VIrCoGe (P4mm) by r²SCAN → density of states within about 0.2 eV of the Fermi level 1.126 states/eV per atom, mean Fermi velocity 2.221 10⁵ m/s
Mo8Cu (#139) by PBEsol+SOC → density of states within about 0.2 eV of the Fermi level 0.798 states/eV per atom
Co5Fe (#65) by GGA-PBEsol → density of states within about 0.2 eV of the Fermi level 1.010 states/eV per atom, spin polarisation near the Fermi level -64.52 %, largest spin moment on one atom 2.542 μB
MgCu5 (P-62m) by OFR2 → density of states within about 0.2 eV of the Fermi level 0.296 states/eV per atom
InRuNbSc (#99), uniaxial [100] strain of +0.8% by r²SCAN → density of states within about 0.2 eV of the Fermi level 0.756 states/eV per atom, mean Fermi velocity 2.486 10⁵ m/s, energy relative to the unstrained cell 0.703 meV/atom, uniaxial stress, positive in tension 1.607 GPa
Al3CuAg4 (#10) by SG4 → density of states within about 0.2 eV of the Fermi level 0.254 states/eV per atom
Mn2LaGeSi (#107), +0.5% (001) biaxial strain by WC → density of states within about 0.2 eV of the Fermi level 0.622 states/eV per atom, spin polarisation near the Fermi level -10.52 %, largest spin moment on one atom 1.839 μB, magnetocrystalline anisotropy (positive for an easy axis) 0.368 meV/atom, magnetocrystalline anisotropy per volume (positive for an easy axis) 3.460 MJ/m³, orbital moment of the most magnetic element 0.044 μB
infinite-layer NiLaO2, uniaxial [001] strain of +0.8% by HSE → density of states within about 0.2 eV of the Fermi level 0.064 states/eV per atom, spin polarisation near the Fermi level 72.03 %, largest spin moment on one atom 1.023 μB, energy relative to the unstrained cell 0.663 meV/atom, uniaxial stress, positive in tension 1.934 GPa
TaAgCu4 (F-43m), on the lattice of TaRhCu4 by SCAN+rVV10 → density of states within about 0.2 eV of the Fermi level 0.191 states/eV per atom
CuPtSr2 (#194), -1.5% (0001) biaxial strain by GGA-PBEsol → density of states within about 0.2 eV of the Fermi level 0.679 states/eV per atom, energy relative to the unstrained cell 4.739 meV/atom, mean in-plane stress, positive in tension -1.655 GPa
Pt3Sc2Mg2 (#166), (0001) biaxial strain, ε_∥ = +3%, ε_⊥ = 0 by SCAN+rVV10 → density of states within about 0.2 eV of the Fermi level 0.557 states/eV per atom, energy relative to the unstrained cell 26.49 meV/atom, mean in-plane stress, positive in tension 7.727 GPa
Zr2I4BrCl (Pm), at 3 GPa by r²SCAN+D3(BJ) → density of states within about 0.2 eV of the Fermi level 0.213 states/eV per atom